First-principles data

| crystal | space group | theory | result |
|---|---|---|---|
| La2Cu4AuSi3 | P-4m2, tetragonal | r2SCAN | plasma frequency 4.26 eV; root-mean-square Fermi velocity 6.08 ×10⁵ m/s; λ × ρ0 18.4 ×10⁻¹⁶ Ω m²; minimum plasma energy ħω_p 3.36 eV; maximum Drude plasma frequency 4.65 eV; best-axis ρλ 16.1 ×10⁻¹⁶ Ω m² |
| La3Pt4Al7 | C2/m, monoclinic | r2SCAN | plasma frequency 2.95 eV; root-mean-square Fermi velocity 3.68 ×10⁵ m/s; λ × ρ0 22.7 ×10⁻¹⁶ Ω m²; minimum plasma energy ħω_p 2.20 eV; maximum Drude plasma frequency 3.92 eV; best-axis ρλ 14.1 ×10⁻¹⁶ Ω m² |
| NbRhIr4 | Cmmm, orthorhombic | r2SCAN | plasma frequency 5.46 eV; root-mean-square Fermi velocity 5.27 ×10⁵ m/s; λ × ρ0 9.46 ×10⁻¹⁶ Ω m²; minimum plasma energy ħω_p 4.17 eV; maximum Drude plasma frequency 6.38 eV; best-axis ρλ 7.15 ×10⁻¹⁶ Ω m² |
| Zr2Zn3Ga3 | Pmmm, orthorhombic | r2SCAN | plasma frequency 5.20 eV; root-mean-square Fermi velocity 8.38 ×10⁵ m/s; λ × ρ0 16.2 ×10⁻¹⁶ Ω m²; minimum plasma energy ħω_p 4.75 eV; maximum Drude plasma frequency 5.42 eV; best-axis ρλ 14.4 ×10⁻¹⁶ Ω m² |
| Sr3ZnAl | Cmcm, orthorhombic | r²SCAN+rVV10 | plasma frequency 2.52 eV; root-mean-square Fermi velocity 3.59 ×10⁵ m/s; λ × ρ0 32.1 ×10⁻¹⁶ Ω m²; minimum plasma energy ħω_p 2.40 eV; maximum Drude plasma frequency 2.69 eV; best-axis ρλ 29.6 ×10⁻¹⁶ Ω m² |
| Mg15Zr | P-6m2, hexagonal | r2SCAN | plasma frequency 3.84 eV; root-mean-square Fermi velocity 5.42 ×10⁵ m/s; λ × ρ0 20.5 ×10⁻¹⁶ Ω m²; minimum plasma energy ħω_p 3.22 eV; maximum Drude plasma frequency 4.12 eV; best-axis ρλ 18.2 ×10⁻¹⁶ Ω m² |
| YCuZn | P-62m | r2SCAN | plasma frequency 4.46 eV; root-mean-square Fermi velocity 5.02 ×10⁵ m/s; λ × ρ0 13.3 ×10⁻¹⁶ Ω m²; minimum plasma energy ħω_p 3.76 eV; maximum Drude plasma frequency 5.61 eV; best-axis ρλ 7.73 ×10⁻¹⁶ Ω m² |
| LaY2Ni2B2N3 | I4/mmm, tetragonal | r2SCAN | plasma frequency 3.39 eV; root-mean-square Fermi velocity 4.36 ×10⁵ m/s; λ × ρ0 19.6 ×10⁻¹⁶ Ω m²; minimum plasma energy ħω_p 2.37 eV; maximum Drude plasma frequency 3.80 eV; best-axis ρλ 15.8 ×10⁻¹⁶ Ω m² |
| Sc2Pt2CuZn | Ibam, orthorhombic | r2SCAN | plasma frequency 4.17 eV; root-mean-square Fermi velocity 4.77 ×10⁵ m/s; λ × ρ0 14.3 ×10⁻¹⁶ Ω m²; minimum plasma energy ħω_p 3.55 eV; maximum Drude plasma frequency 4.54 eV; best-axis ρλ 12.3 ×10⁻¹⁶ Ω m² |
| Ba3Fe3O8 | Amm2, orthorhombic | r²SCAN+U | plasma frequency 0.20 eV; root-mean-square Fermi velocity 0.70 ×10⁵ m/s; minimum plasma energy ħω_p 0.01 eV; maximum Drude plasma frequency 0.24 eV; best-axis ρλ 616 ×10⁻¹⁶ Ω m²; transport spin polarisation 100 % |
| BaZnSi | P6_3/mmc, hexagonal | r2SCAN | plasma frequency 2.05 eV; root-mean-square Fermi velocity 4.60 ×10⁵ m/s; λ × ρ0 55.5 ×10⁻¹⁶ Ω m²; minimum plasma energy ħω_p 1.24 eV; maximum Drude plasma frequency 2.36 eV; best-axis ρλ 43.1 ×10⁻¹⁶ Ω m² |
| Sc2Pd2Ga3Ge | Cm, monoclinic | r2SCAN | plasma frequency 3.40 eV; root-mean-square Fermi velocity 5.28 ×10⁵ m/s; λ × ρ0 25.0 ×10⁻¹⁶ Ω m²; minimum plasma energy ħω_p 2.41 eV; maximum Drude plasma frequency 3.82 eV; best-axis ρλ 18.6 ×10⁻¹⁶ Ω m² |
| Pd2CuAu3In3 | P-62m, hexagonal | r2SCAN | plasma frequency 6.34 eV; root-mean-square Fermi velocity 10.0 ×10⁵ m/s; λ × ρ0 12.7 ×10⁻¹⁶ Ω m²; minimum plasma energy ħω_p 6.05 eV; maximum Drude plasma frequency 6.47 eV; best-axis ρλ 12.7 ×10⁻¹⁶ Ω m² |
| Ti6TaNb2 | Ibam | r2SCAN | plasma frequency 2.12 eV; root-mean-square Fermi velocity 1.73 ×10⁵ m/s; λ × ρ0 21.0 ×10⁻¹⁶ Ω m²; minimum plasma energy ħω_p 2.04 eV; maximum Drude plasma frequency 2.25 eV; best-axis ρλ 19.4 ×10⁻¹⁶ Ω m² |
| YMg3Al8 | P3m1, trigonal | r2SCAN | plasma frequency 4.37 eV; root-mean-square Fermi velocity 6.77 ×10⁵ m/s; λ × ρ0 18.6 ×10⁻¹⁶ Ω m²; minimum plasma energy ħω_p 3.54 eV; maximum Drude plasma frequency 4.73 eV; best-axis ρλ 16.2 ×10⁻¹⁶ Ω m² |
| Eu2Sc2Sn2O | I4/mmm, tetragonal | r2SCAN | plasma frequency 1.05 eV; root-mean-square Fermi velocity 2.74 ×10⁵ m/s; λ × ρ0 135 ×10⁻¹⁶ Ω m²; minimum plasma energy ħω_p 0.83 eV; maximum Drude plasma frequency 1.14 eV; best-axis ρλ 118 ×10⁻¹⁶ Ω m² |
| Y4P2Te | R-3m, rhombohedral | r²SCAN+rVV10 | plasma frequency 2.44 eV; root-mean-square Fermi velocity 3.94 ×10⁵ m/s; λ × ρ0 34.2 ×10⁻¹⁶ Ω m²; minimum plasma energy ħω_p 1.30 eV; maximum Drude plasma frequency 2.84 eV; best-axis ρλ 25.2 ×10⁻¹⁶ Ω m² |
| Ca3Pt3Al8 | C2/m, monoclinic | r2SCAN | plasma frequency 3.52 eV; root-mean-square Fermi velocity 5.68 ×10⁵ m/s; λ × ρ0 24.5 ×10⁻¹⁶ Ω m²; minimum plasma energy ħω_p 2.23 eV; maximum Drude plasma frequency 4.72 eV; best-axis ρλ 13.7 ×10⁻¹⁶ Ω m² |
| Ti4PN3 | P6_3/mmc, hexagonal | r2SCAN | plasma frequency 2.98 eV; root-mean-square Fermi velocity 3.57 ×10⁵ m/s; λ × ρ0 21.1 ×10⁻¹⁶ Ω m²; minimum plasma energy ħω_p 2.89 eV; maximum Drude plasma frequency 3.17 eV; best-axis ρλ 19.4 ×10⁻¹⁶ Ω m² |
| IrPtSb4 | P21/c | r2SCAN | plasma frequency 3.27 eV; root-mean-square Fermi velocity 3.98 ×10⁵ m/s; λ × ρ0 20.3 ×10⁻¹⁶ Ω m²; minimum plasma energy ħω_p 3.07 eV; maximum Drude plasma frequency 3.47 eV; best-axis ρλ 18.8 ×10⁻¹⁶ Ω m² |
| La3YAu4 | P4/mmm, tetragonal | r2SCAN | plasma frequency 4.89 eV; root-mean-square Fermi velocity 5.77 ×10⁵ m/s; λ × ρ0 12.6 ×10⁻¹⁶ Ω m²; minimum plasma energy ħω_p 4.13 eV; maximum Drude plasma frequency 5.22 eV; best-axis ρλ 11.0 ×10⁻¹⁶ Ω m² |
| Sr2PdO4 | I4/mmm, tetragonal | r2SCAN | plasma frequency 2.19 eV; root-mean-square Fermi velocity 2.45 ×10⁵ m/s; λ × ρ0 40.3 ×10⁻¹⁶ Ω m²; minimum plasma energy ħω_p 0.27 eV; maximum Drude plasma frequency 2.68 eV; best-axis ρλ 27.4 ×10⁻¹⁶ Ω m² |
| Y2NiSi3 | P6/mmm, hexagonal | r2SCAN | plasma frequency 3.36 eV; root-mean-square Fermi velocity 4.63 ×10⁵ m/s; λ × ρ0 21.2 ×10⁻¹⁶ Ω m²; minimum plasma energy ħω_p 3.09 eV; maximum Drude plasma frequency 3.49 eV; best-axis ρλ 20.3 ×10⁻¹⁶ Ω m² |
| Ag3ZrF8 | Pm-3m, cubic | r2SCAN | plasma frequency 0.90 eV; root-mean-square Fermi velocity 0.79 ×10⁵ m/s; λ × ρ0 51.9 ×10⁻¹⁶ Ω m²; transport spin polarisation -100 % |
| ScNi2B | P6_222, hexagonal | r2SCAN | plasma frequency 1.23 eV; root-mean-square Fermi velocity 1.95 ×10⁵ m/s; λ × ρ0 71.5 ×10⁻¹⁶ Ω m²; minimum plasma energy ħω_p 1.04 eV; maximum Drude plasma frequency 1.55 eV; best-axis ρλ 54.4 ×10⁻¹⁶ Ω m² |
| BaLa4Te5 | C2/m, monoclinic | r²SCAN+rVV10 | plasma frequency 3.41 eV; root-mean-square Fermi velocity 5.17 ×10⁵ m/s; λ × ρ0 22.7 ×10⁻¹⁶ Ω m²; minimum plasma energy ħω_p 2.81 eV; maximum Drude plasma frequency 3.93 eV; best-axis ρλ 18.3 ×10⁻¹⁶ Ω m² |
| Pt5Si | C2/m | r2SCAN | plasma frequency 4.05 eV; root-mean-square Fermi velocity 3.82 ×10⁵ m/s; λ × ρ0 12.7 ×10⁻¹⁶ Ω m²; minimum plasma energy ħω_p 3.78 eV; maximum Drude plasma frequency 4.38 eV; best-axis ρλ 11.0 ×10⁻¹⁶ Ω m² |
| Sc3SiC | Cmcm, orthorhombic | r2SCAN | plasma frequency 2.86 eV; root-mean-square Fermi velocity 3.56 ×10⁵ m/s; λ × ρ0 25.6 ×10⁻¹⁶ Ω m²; minimum plasma energy ħω_p 1.35 eV; maximum Drude plasma frequency 4.44 eV; best-axis ρλ 11.9 ×10⁻¹⁶ Ω m² |
| Fe5Rh3 | Cmmm | r2SCAN | plasma frequency 4.79 eV; root-mean-square Fermi velocity 6.46 ×10⁵ m/s; λ × ρ0 18.4 ×10⁻¹⁶ Ω m²; minimum plasma energy ħω_p 4.71 eV; maximum Drude plasma frequency 4.92 eV; best-axis ρλ 17.7 ×10⁻¹⁶ Ω m² |
| Pd8Te2Se | C2/m | r2SCAN | plasma frequency 3.37 eV; root-mean-square Fermi velocity 4.09 ×10⁵ m/s; λ × ρ0 19.0 ×10⁻¹⁶ Ω m²; minimum plasma energy ħω_p 2.59 eV; maximum Drude plasma frequency 3.94 eV; best-axis ρλ 15.2 ×10⁻¹⁶ Ω m² |
| Cs3Cu2MnCl9 | P-3m1 | r²SCAN+U+rVV10 | plasma frequency 1.86 eV; root-mean-square Fermi velocity 4.49 ×10⁵ m/s; λ × ρ0 64.9 ×10⁻¹⁶ Ω m²; transport spin polarisation 100 % |
| Cs3K2UO6 | C2/m | r2SCAN | plasma frequency 0.53 eV; root-mean-square Fermi velocity 0.98 ×10⁵ m/s; λ × ρ0 188 ×10⁻¹⁶ Ω m²; minimum plasma energy ħω_p 0.36 eV; maximum Drude plasma frequency 0.72 eV; best-axis ρλ 116 ×10⁻¹⁶ Ω m² |